Simulation summary

Compound	Symmetry	System	Method	Remark	Result
anatase (titania)	-	oxygen-site nitrogen (N_O)	hybrid DFT (HSE06)	-	distance from the N atom to its nearest neighbour, O (charge +5) 1.24 Å; displacement of the N atom from the lattice site (charge +5) 1.20 Å; distance from the N atom to its nearest neighbour, O (charge +4) 1.33 Å; displacement of the N atom from the lattice site (charge +4) 1.18 Å; distance from the N atom to its nearest neighbour, Ti (charge -1) 1.87 Å; displacement of the N atom from the lattice site (charge -1) 0.01 Å
gas-phase electron-impact dissociative ionization e + CrO2(OH) → CrO(OH)⁺ + O + 2e	-	-	B2GP-PLYP-D3(BJ)//ωB97X-D3(BJ)	not checked against measurements; the double hybrid and the other functionals disagree; spin-contaminated	thermochemical threshold energy at 0 K 12.32 eV
a-InGaZnO4	-	In atom (bonded to 6 O at 2.12 to 2.26 Å), defect-free, quenched sample 3	LAK on r²SCAN geometries	such values missed their lab check, which had only other elements; a learned potential made the glass	quadrupole coupling C_Q of ¹¹⁵In -206 MHz
Lu-doped zinc-blende GaN (4.17% of cations replaced)	-	stress-free, one quasi-random Ga46Lu2N48 cell	r²SCAN+rVV10	-	mean Bader charge of Ga 1.65 e; mean Bader charge of Lu 1.94 e; mean Bader charge of N -1.66 e
an O vacancy near the interface of amorphous HfO2 on monolayer WS2	-	1.1 Å into the amorphous HfO2 from interface 1, total charge +2, reaction: H in the O vacancy + H on a nearby anion → the vacancy + H2	HSE06+D3(BJ) + transition-state theory with a kT/h prefactor	one path at one site in one model; may include a change elsewhere in the stack; the reactants have a lower arrangement; not checked against measurements	log10 of the zero-point-corrected forward rate per second (at 125 °C) -0.4; log10 of the zero-point-corrected forward rate per second (at 400 °C) 5.2
Ru(0001), with a quarter layer of O in hcp hollows (2×2)	-	surface O atom (bonded to Ru, and to Si of the adsorbate; 0.8 Å above the adsorbate-free surface's top heavy atom) beside reacted SiHCl3 (split into Cl2Si (on O and Ru), H (on Ru) and Cl (on Ru)), coverage 0.99 per nm²	r²SCAN on r²SCAN+rVV10 geometries	other products may be lower	Bader charge of O (ground state) -1.31 e; Bader charge of O (with the core hole, counting its charge) -0.85 e
the reaction MoO(H2O)(NH)* → MoO(NH)* + H2O* on Mo/N-terminated β-Mo2N(001)	-	-	optB88-vdW//rev-vdW-DF2	the same calculation in rev-vdW-DF2 missed its lab check	activation barrier from the adsorbed reactant 0.55 eV
the reaction SiClOC(CH3)(CHC(CH3)(O))* → acac* + SiCl* on Co/Si-terminated CoSi2(110)	-	acac: acetylacetonate	optB88-vdW//rev-vdW-DF2	not checked against measurements	reaction energy (each species adsorbed separately) -0.06 eV
the gas-phase dissociative electron attachment e⁻ + TaCl2(NH2) → TaCl(NH2) + Cl⁻	-	-	B2GP-PLYP-D3(BJ)//ωB97X-D3(BJ)	not checked against measurements; a ground state's spin is unsure	thermochemical threshold energy at 0 K 1.45 eV
Ta2Be	#140	r2SCAN structure	DFT (r2SCAN)	-	product ρλ of resistivity and mean free path (constant mean free path, along a) 13.9 ×10⁻¹⁶ Ω m²; product ρλ of resistivity and mean free path (constant mean free path, along c) 9.16 ×10⁻¹⁶ Ω m²; product ρλ of resistivity and mean free path (constant mean free path, from the conductivity's mean over directions) 11.8 ×10⁻¹⁶ Ω m²
hydrogenated amorphous Si network (H12Si108) in which 10% of the atoms are H	-	reaction Si-Si + H2O → Si-OH + H-Si of one molecule with one Si-Si bond, at one 2.37 Å bond picked as typical, with the attacked Si bonded to 4 Si, and the leaving Si to 4 Si at angles of 90°, 96° and 116° to the bond	PBE0-D3(BJ) on r²SCAN+rVV10 geometries	barely checked against measurements; a learned potential made the glass; some cells of the glass have a lower form; probably about 0.2 eV too low, to judge by coupled cluster on molecules; the highest of 2 saddles; a higher saddle may lie on the way	transition-state energy (relative to the free gas and the empty glass) 2.55 eV
chlorine-terminated silicon (100) in the 2×1 reconstruction (one Cl at each end of every dimer)	-	one impact of a neutral 15 eV Ar atom, incident along the normal, aimed at a point 0.1 Å from the highest Si atom, on a line that passes 0.75 Å from Cl 1.9 Å above the top and 0.10 Å from Si at the top, slab at 0 K, depths below the host's highest atom, negative above it	r²SCAN molecular dynamics	one trajectory, not a mean	depth of the projectile (at 58 fs) -2.76 Å; depth of the projectile (at 99.9 fs) -2.63 Å; depth of the projectile (at 183.9 fs) -2.87 Å; depth of the projectile (at 267.9 fs) -3.41 Å; depth of the projectile (at 351.9 fs) -4.14 Å; depth of the projectile (at 435.9 fs) -4.86 Å
ZrPtGa	P-62m	r2SCAN structure	r²SCAN + Boltzmann transport with a constant mean free path	not checked against measurements	transverse orbital magnetoresistance Δρ/ρ (averaged over three axes, with field times mean free path at 100 T nm) 0.91 %; transverse orbital magnetoresistance Δρ/ρ (averaged over three axes, with field times mean free path at 1000 T nm) 45 %; longitudinal orbital magnetoresistance Δρ/ρ (averaged over three axes, with field times mean free path at 100 T nm) 0.64 %; longitudinal orbital magnetoresistance Δρ/ρ (averaged over three axes, with field times mean free path at 1000 T nm) 25 %
CaNiIn4	#63	r2SCAN structure, axes a < c < b	r²SCAN with spin–orbit coupling	-	ballistic conductance per area (across the (111) plane) 0.513 ×10¹⁵ S/m²
interstitial O atom at the coincidence interface formed by the NiAl(110) and Ru(0001) surfaces	-	one solute atom per 0.93 nm², matched at 8:15 surface cells, rotated by 30°, Ru strained by -0.2% and -2.2%	DFT (PBEsol)	not checked against measurements; an idealized interface, with no sites tried inside the Ru	segregation energy from an interstitial site in bulk NiAl (negative if bound) (most stable site) -0.68 eV
self-trapped holes (peroxide, charge state +2) in amorphous In-Ga-O (In:Ga = 1:5)	-	on atoms within a few Å of an O site at the top of the valence band, originally bonded to Ga at 1.86 Å, In at 2.03 Å, In at 2.13 Å	hybrid DFT (HSE06)	a learned potential made the glass; not checked against measurements, and a related check on crystals missed; one site in one model	transition level below conduction band (+2/0) 1.91 eV; transition level above valence band (+2/0) 1.13 eV
gas-phase ion-pair formation e⁻ + PH2(tBu) → PH2⁻ + tBu⁺ + e⁻	-	-	B2GP-PLYP-D3(BJ)//ωB97X-D3(BJ)	not checked against measurements	thermochemical threshold energy at 0 K 8.31 eV
O-covered Ir(111) (0.25 ML, fcc sites, 2×2)	-	Al atom (bonded to 2 C and Cl, and to O of the surface) of intact adsorbed AlMe2Cl, coverage 0.98 per nm²	r²SCAN on r²SCAN+rVV10 geometries	at best metastable, as a reacted form is lower	Bader charge of Al (ground state) 2.32 e; Bader charge of Al (with the core hole, counting its charge) 2.44 e; adsorbate's gain of Bader electrons with the core hole (which overstates the charge transfer) 0.39
gaseous RhCp(CO)(SMe2)	-	name: carbonyl(cyclopentadienyl)(dimethyl sulfide)rhodium	ωB97X-D3(BJ)	-	Hirshfeld charge on the Rh atom 0.14 e; Hirshfeld charge on the cyclopentadienyl ligand -0.16 e; Hirshfeld charge on the carbonyl ligand -0.16 e; Hirshfeld charge on the dimethyl sulfide ligand 0.19 e
SiO2 (amorphous)	-	reaction Si-O + NH3 → Si-NH2 + H-O of one molecule with one Si-O bond, at one 1.63 Å bond picked as typical, with the attacked Si bonded to 4 O, and the leaving O to 2 Si at an angle of 125° to the bond	r²SCAN+rVV10	barely checked against measurements; a learned potential made the glass; probably about 0.2 eV too low, to judge by coupled cluster on molecules	transition-state energy (relative to the free gas and the empty glass) 1.77 eV; activation barrier (from the molecule's lowest state beside the bond) 2.09 eV
single Cu adatom on the W(110) surface whose outermost layer is one-quarter Pb	-	-	r²SCAN+rVV10	the added element's arrangement is assumed	distance to the nearest W atom (at the easiest hop's saddle) 2.38 Å; height above the clean surface's outermost atom (at the easiest hop's saddle) 1.51 Å; Bader charge (at the easiest hop's saddle) -0.12 e; magnitude of its Hirshfeld spin moment (at the easiest hop's saddle) 0.00 μB
amorphous HfO2 with 6.7 OH per nm²	-	reaction O-H* + Ru(EtCp)2 → O-Ru(EtCp)* + EtCpH (Ru(EtCp)2 = bis(ethylcyclopentadienyl)ruthenium) at a full inhibitor layer of butanethiol (bound by BuSH + OH* → C4H9S* + H2O; 3.3 per nm²), 1.19 nm² cell	r²SCAN+rVV10	not checked against measurements; one patch of a glass that a learned potential made	reaction energy (from the separated reactants to the adsorbed products) 0.49 eV
bare Mo(110)	-	reaction acetone → C3H5O* + H* (by C-H scission), 1.12 nm² cell	rev-vdW-DF2//r²SCAN+rVV10	r2SCAN+rVV10 missed its lab check on barriers; the adsorbed molecule has a nearly broken bond	activation barrier (from the adsorbed state) 0.42 eV
LaAlO3 (amorphous)	-	reaction La-O + H2O → La-OH + H-O of one molecule with one La-O bond, lowest found in a search over such bonds	r²SCAN+rVV10	barely checked against measurements; a learned potential made the glass; probably about 0.2 eV too low, to judge by coupled cluster on molecules; the search is unsure in glasses with a metal; the molecule may have easier ways to react; the attacked bond doesn't fully break	transition-state energy (relative to the free gas and the empty glass) -0.88 eV
gaseous BH2(CF3)⁺	-	doublet, cation of: (trifluoromethyl)borane	ωB97X-D3(BJ)	-	Hirshfeld charge on the B atom 0.44 e; Hirshfeld charge on each H atom 0.05 e; Hirshfeld charge on the trifluoromethyl ligand 0.46 e; Hirshfeld spin population on the B atom 0.29; Hirshfeld spin population on each H atom 0.04; Hirshfeld spin population on the trifluoromethyl ligand 0.64
Cl occupying the oxygen site in a-Ga2O3	-	at an O site originally bonded to Ga at 1.81 Å, Ga at 1.87 Å, Ga at 1.92 Å	DD-PBE0	a learned potential made the glass; not checked against measurements; one site in one model	transition level below conduction band (+1/-1) 0.55 eV
Cl on the Sc site at the Σ11 (113)[1-10] symmetric tilt grain boundary in L1_2 Al3Sc	-	most stable site, one solute atom per 1.11 nm²	DFT (r2SCAN)	-	shortest Cl-Sc distance from the solute 2.38 Å; shortest Cl-Al distance from the solute 2.87 Å; Bader charge of the Cl solute -0.96 e; Voronoi volume of the Cl solute 18.5 Å³
removal of one chlorine atom from an isolated AsFCl molecule to leave AsF	-	-	r²SCAN-D4//ωB97X-D3(BJ)	not checked against measurements	bond dissociation energy at 0 K 3.40 eV
GaEt3 adsorbed on fluorinated α-Al2O3(0001), with 15.3 bridging F per nm²	-	coverage 0.73 per nm², intact	HSE06-D3//r²SCAN+rVV10	not checked against measurements	adsorption energy (negative if bound) -0.70 eV
one Sn atom on free-standing nanoporous graphene with a F-terminated one-ring pore (6 C atoms removed, 6 rim atoms each bonded to one F)	-	where it lands	r²SCAN+rVV10	-	Bader charge of Sn 0.85 e; Hirshfeld moment of Sn 0.00 μB; net spin moment 0 μB; shortest Sn-C distance 2.20 Å
amorphous Ga-Zn-O with Ga:Zn = 1:5	-	O vacancy (charge +1; the missing O was bonded to 2 Ga and 1 Zn; nearest metals Ga at 1.6 Å, Ga at 1.9 Å, Zn at 2.2 Å, Zn at 3.0 Å and Zn at 3.4 Å)	LAK on r²SCAN geometries	not checked against measurements; a learned potential made the glass; the structure isn't a minimum in HSE06; this form is never the stable one in HSE06	standard deviation of the whole ESR pattern from In, Ga and H hyperfine splittings 43.8 mT; standard deviation of the whole ESR pattern from In, Ga and H hyperfine splittings (without the nucleus that adds most) 9.7 mT; participation ratio of the spin (as a share of a cell of about 150 atoms) 0.069
single Cu adatom on monolayer h-BN	-	-	transition-state theory on r²SCAN+rVV10	this method missed its lab check on barriers	rate per path of hopping in the easiest direction (25 °C) 6.5e+09 s⁻¹; rate per path of hopping in the easiest direction (100 °C) 2.1e+10 s⁻¹; rate per path of hopping in the easiest direction (250 °C) 7.6e+10 s⁻¹